Formula; Space group; Case; Theory; E_f [eV/atom]
monoclinic ordered Cs0.5Li0.5AlTeS; No. 12; -; r²SCAN+rVV10; -1.2
trigonal Zn2VO7As; No. 147; without spin polarization; r²SCAN+rVV10; -1.8
Nb3W2Si3C; P4/mmm; -; r²SCAN+rVV10; -0.1
cubic Sn2Lu2O7; No. 227; -; HSE; -2.6
CuGeO3; P21/m; -; r²SCAN+U+rVV10; -1.4
cubic Sn4Co7Hf4; No. 215; -; r²SCAN; -0.4
BaLa2MgSe5; Pnma; -; r²SCAN+rVV10; -2.1
tetragonal ZnTi2Sb3; No. 137; -; r²SCAN; -0.4
BeGeAs2; Pna21; -; r²SCAN+rVV10; -0.2
orthorhombic SnPd2Ra; No. 59; -; r²SCAN; -0.7
rhombohedral Pd10Mn9Ge8; No. 160; -; r²SCAN; -0.4
trigonal AgBa2Na3Te4; No. 164; -; r²SCAN+rVV10; -1.3